formula	symmetry	method	mean bond length between the As site and its 4 nearest neighbours [Å]
AlAsO4	#4	hybrid DFT (HSE06)	1.664